crystal, case, method, remark, "singlet–triplet splitting ΔEST (singlet minus triplet, no ZPE) [eV]"
gaseous WOI⁺, "triplet, cation of: iodooxotungsten", PBE0-D3(BJ)//ωB97X-D3(BJ), "the singlet is spin-contaminated, so the true gap is probably about twice this", 0.34
gaseous Sb(CF3), name: (trifluoromethyl)antimony, PBE0-D3(BJ)//ωB97X-D3(BJ), "the singlet is spin-contaminated, so the true gap is probably about twice this", 0.31
gaseous TiMeF, name: fluoro(methyl)titanium, PBE0-D3(BJ)//ωB97X-D3(BJ), "the singlet is spin-contaminated, so the true gap is probably about twice this", 0.39
gaseous WF2Cl3⁻, "triplet, anion of: trichlorodifluorotungsten", PBE0-D3(BJ)//ωB97X-D3(BJ), "the singlet is spin-contaminated, so the true gap is probably about twice this", 0.30